Calculated properties

DFT-r2SCAN run on Ni5SiP (space group P4/mmm) finished: Ni 3d electron count per atom (filled states) = 8.9, mean energy of the filled nickel 3d states measured from the Fermi level = -2.55 eV, Si 3p electron count per atom (filled states) = 3.1, mean energy of the filled silicon 3p states measured from the Fermi level = -5.17 eV, P 3p electron count per atom (filled states) = 3.9, mean energy of the filled phosphorus 3p states measured from the Fermi level = -6.06 eV
r2SCAN+rVV10 run on Rb3CeSc2Se6 (space group C2/m) finished: Se 4p electron count per atom (filled states) = 4.9, mean energy of the filled selenium 4p states measured from the valence band edge = -2.97 eV
r2SCAN+rVV10 run on NiN2Se2 (space group C2/m) finished: Ni 3d electron count per atom (filled states) = 8.5, mean energy of the filled nickel 3d states measured from the valence band edge = -3.07 eV, N 2p electron count per atom (filled states) = 3.0, mean energy of the filled nitrogen 2p states measured from the valence band edge = -7.10 eV, Se 4p electron count per atom (filled states) = 4.3, mean energy of the filled selenium 4p states measured from the valence band edge = -3.43 eV
DFT-r2SCAN run on La5Co2Al2 (space group Pbam) finished: Al 3p electron count per atom (filled states) = 2.1, mean energy of the filled aluminum 3p states measured from the Fermi level = -1.56 eV
DFT-r2SCAN run on Sc8InS4 (space group I4/m) finished: Sc 3d electron count per atom (filled states) = 1.9, mean energy of the filled scandium 3d states measured from the Fermi level = -1.97 eV, In 5s electron count per atom (filled states) = 1.3, mean energy of the filled indium 5s states measured from the Fermi level = -5.65 eV, In 5p electron count per atom (filled states) = 2.7, mean energy of the filled indium 5p states measured from the Fermi level = -1.88 eV
r2SCAN+rVV10 run on C6H14Cl2Na2O9S2 (space group C2/c) finished: H 1s electron count per atom (filled states) = 0.6, mean energy of the filled hydrogen 1s states measured from the valence band edge = -5.20 eV, C 2p electron count per atom (filled states) = 2.9, mean energy of the filled carbon 2p states measured from the valence band edge = -4.65 eV, O 2p electron count per atom (filled states) = 4.9, mean energy of the filled oxygen 2p states measured from the valence band edge = -2.58 eV
DFT-r2SCAN run on Zr3NiPdAuZn3 (space group P-6) finished: Zr 4d electron count per atom (filled states) = 3.3, mean energy of the filled zirconium 4d states measured from the Fermi level = -2.22 eV, Ni 3d electron count per atom (filled states) = 8.8, mean energy of the filled nickel 3d states measured from the Fermi level = -2.45 eV, Pd 4d electron count per atom (filled states) = 9.2, mean energy of the filled palladium 4d states measured from the Fermi level = -3.90 eV
r2SCAN+rVV10 run on La6Si2AsI3 (space group C2/m) finished: As 4s electron count per atom (filled states) = 1.4, mean energy of the filled arsenic 4s states measured from the Fermi level = -10.59 eV, As 4p electron count per atom (filled states) = 3.7, mean energy of the filled arsenic 4p states measured from the Fermi level = -2.76 eV, I 5p electron count per atom (filled states) = 5.2, mean energy of the filled iodine 5p states measured from the Fermi level = -5.41 eV
DFT-r2SCAN run on Ta3PdAg (space group I4mm) finished: Ta 5d electron count per atom (filled states) = 4.0, mean energy of the filled tantalum 5d states measured from the Fermi level = -2.16 eV, Pd 4d electron count per atom (filled states) = 9.2, mean energy of the filled palladium 4d states measured from the Fermi level = -3.56 eV, Ag 4d electron count per atom (filled states) = 9.7, mean energy of the filled silver 4d states measured from the Fermi level = -5.47 eV
DFT-r2SCAN run on Hf5ZnSn3 (space group P63/mcm) finished: Hf 5d electron count per atom (filled states) = 3.3, mean energy of the filled hafnium 5d states measured from the Fermi level = -1.87 eV, Zn 3d electron count per atom (filled states) = 9.9, mean energy of the filled zinc 3d states measured from the Fermi level = -7.38 eV, Sn 5s electron count per atom (filled states) = 1.3, mean energy of the filled tin 5s states measured from the Fermi level = -8.04 eV
r2SCAN+rVV10 run on C7H9NO2 (space group P-1) finished: C 2p electron count per atom (filled states) = 2.8, mean energy of the filled carbon 2p states measured from the valence band edge = -4.55 eV, H 1s electron count per atom (filled states) = 0.6, mean energy of the filled hydrogen 1s states measured from the valence band edge = -5.22 eV, O 2p electron count per atom (filled states) = 4.7, mean energy of the filled oxygen 2p states measured from the valence band edge = -3.15 eV
DFT-r2SCAN run on Sc2FeGa (space group P4/mmm) finished: Sc 3d electron count per atom (filled states) = 1.9, mean energy of the filled scandium 3d states measured from the Fermi level = -1.55 eV, Fe 3d electron count per atom (filled states) = 6.8, mean energy of the filled iron 3d states measured from the Fermi level = -1.97 eV, Ga 4s electron count per atom (filled states) = 1.3, mean energy of the filled gallium 4s states measured from the Fermi level = -6.37 eV
DFT-r2SCAN run on BaP6N12H4 (space group Fmm2) finished: Ba 5p electron count per atom (filled states) = 6.0, mean energy of the filled barium 5p states measured from the valence band edge = -10.70 eV, P 3p electron count per atom (filled states) = 1.5, mean energy of the filled phosphorus 3p states measured from the valence band edge = -6.83 eV, N 2p electron count per atom (filled states) = 4.4, mean energy of the filled nitrogen 2p states measured from the valence band edge = -3.63 eV
r2SCAN+rVV10 run on C12H13NO4 (space group P-1) finished: N 2p electron count per atom (filled states) = 3.8, mean energy of the filled nitrogen 2p states measured from the valence band edge = -5.98 eV
r2SCAN+rVV10 run on C18H20Cd2N10O12 (space group P-1) finished: Cd 4d electron count per atom (filled states) = 10, mean energy of the filled cadmium 4d states measured from the valence band edge = -6.07 eV, C 2p electron count per atom (filled states) = 2.4, mean energy of the filled carbon 2p states measured from the valence band edge = -5.49 eV, O 2p electron count per atom (filled states) = 4.8, mean energy of the filled oxygen 2p states measured from the valence band edge = -3.02 eV
r2SCAN+rVV10 run on Cs2CeAs2O6 (space group C2/m) finished: As 4s electron count per atom (filled states) = 1.2, mean energy of the filled arsenic 4s states measured from the valence band edge = -7.08 eV, As 4p electron count per atom (filled states) = 1.8, mean energy of the filled arsenic 4p states measured from the valence band edge = -3.67 eV, O 2p electron count per atom (filled states) = 4.9, mean energy of the filled oxygen 2p states measured from the valence band edge = -2.65 eV
DFT-r2SCAN run on GdTcRhSi2 (space group I-4m2) finished: Rh 4d electron count per atom (filled states) = 8.4, mean energy of the filled rhodium 4d states measured from the Fermi level = -3.11 eV, Si 3p electron count per atom (filled states) = 2.8, mean energy of the filled silicon 3p states measured from the Fermi level = -3.55 eV
r2SCAN+rVV10 run on Bi2Te3 (space group C2/m) finished: Bi 6s electron count per atom (filled states) = 2.0, mean energy of the filled bismuth 6s states measured from the valence band edge = -10.63 eV, Bi 6p electron count per atom (filled states) = 2.6, Te 5s electron count per atom (filled states) = 1.9, mean energy of the filled tellurium 5s states measured from the valence band edge = -10.47 eV, Te 5p electron count per atom (filled states) = 4.3
DFT-r2SCAN run on Sc3CuSe (space group C2/m) finished: Sc 3d electron count per atom (filled states) = 1.9, mean energy of the filled scandium 3d states measured from the Fermi level = -1.63 eV, Cu 3d electron count per atom (filled states) = 9.7, mean energy of the filled copper 3d states measured from the Fermi level = -3.50 eV, Se 4p electron count per atom (filled states) = 4.7, mean energy of the filled selenium 4p states measured from the Fermi level = -4.97 eV
DFT-r2SCAN run on Cr5FeIr6 (space group Immm) finished: Cr 3d electron count per atom (filled states) = 5.0, mean energy of the filled chromium 3d states measured from the Fermi level = -2.06 eV, Fe 3d electron count per atom (filled states) = 6.5, mean energy of the filled iron 3d states measured from the Fermi level = -3.41 eV, Ir 5d electron count per atom (filled states) = 7.9, mean energy of the filled iridium 5d states measured from the Fermi level = -3.27 eV
DFT-r2SCAN run on LaAgIn3 (space group C2/m) finished: La 5d electron count per atom (filled states) = 2.3, mean energy of the filled lanthanum 5d states measured from the Fermi level = -1.99 eV, La 4f electron count per atom (filled states) = 0.1, mean energy of the filled lanthanum 4f states measured from the Fermi level = -1.37 eV, Ag 4d electron count per atom (filled states) = 9.8, mean energy of the filled silver 4d states measured from the Fermi level = -5.06 eV
DFT-r2SCAN run on Ba4Pd3In (space group Pmm2) finished: In 5p electron count per atom (filled states) = 2.8, mean energy of the filled indium 5p states measured from the Fermi level = -1.39 eV
r2SCAN+rVV10 run on C12H10CdN6O3 (space group P-1) finished: Cd 4d electron count per atom (filled states) = 10, mean energy of the filled cadmium 4d states measured from the valence band edge = -5.90 eV, C 2p electron count per atom (filled states) = 2.7, mean energy of the filled carbon 2p states measured from the valence band edge = -4.75 eV, O 2p electron count per atom (filled states) = 4.8, mean energy of the filled oxygen 2p states measured from the valence band edge = -2.93 eV
r2SCAN+rVV10 run on Fe3At8 (space group C2/m) finished: Fe 3d electron count per atom (filled states) = 6.3, mean energy of the filled iron 3d states measured from the valence band edge = -3.62 eV, At 6p electron count per atom (filled states) = 5.3, mean energy of the filled astatine 6p states measured from the valence band edge = -1.91 eV
r2SCAN+rVV10 run on BaMgSbF (space group P4/nmm) finished: F 2p electron count per atom (filled states) = 5.7, mean energy of the filled fluorine 2p states measured from the valence band edge = -5.47 eV
DFT-r2SCAN run on Tl2Ca4O6(CO3) (space group Imm2) finished: O 2p electron count per atom (filled states) = 5.1, mean energy of the filled oxygen 2p states measured from the valence band edge = -2.40 eV
DFT-r2SCAN run on LiYbW2O8 (space group P2/c) finished: O 2p electron count per atom (filled states) = 4.8, mean energy of the filled oxygen 2p states measured from the valence band edge = -2.43 eV
DFT-r2SCAN run on Ba3YTi2O9 (space group P-3m1) finished: O 2p electron count per atom (filled states) = 5.0, mean energy of the filled oxygen 2p states measured from the Fermi level = -1.81 eV
DFT-r2SCAN run on Sc6IrAg5 (space group Immm) finished: Sc 3d electron count per atom (filled states) = 1.9, mean energy of the filled scandium 3d states measured from the Fermi level = -1.96 eV, Ir 5d electron count per atom (filled states) = 8.1, mean energy of the filled iridium 5d states measured from the Fermi level = -2.91 eV, Ag 4d electron count per atom (filled states) = 9.7, mean energy of the filled silver 4d states measured from the Fermi level = -5.37 eV
DFT-r2SCAN run on MnIr6Ga5 (space group Immm) finished: Ga 4p electron count per atom (filled states) = 2.2, mean energy of the filled gallium 4p states measured from the Fermi level = -5.43 eV
r2SCAN+rVV10 run on BaPTe3 (space group P21/c) finished: Te 5p electron count per atom (filled states) = 4.6, mean energy of the filled tellurium 5p states measured from the valence band edge = -1.72 eV
r2SCAN+U run on CdInPuBr6 (space group P-31c) finished: Cd 4d electron count per atom (filled states) = 10, mean energy of the filled cadmium 4d states measured from the valence band edge = -8.04 eV, In 5s electron count per atom (filled states) = 1.9, mean energy of the filled indium 5s states measured from the valence band edge = -2.19 eV, In 5p electron count per atom (filled states) = 0.7, Pu 6d electron count per atom (filled states) = 1.8